Q: What does WC give for tetragonal HfTi2Zn (space group P4/mmm) (remark: doubtful)?
A: The mean Fermi velocity is 2.040 10⁵ m/s.

Task: estimate the DFT-LDA result for cubic NbPt3 (space group Pm-3m).
Answer: bulk modulus 292 GPa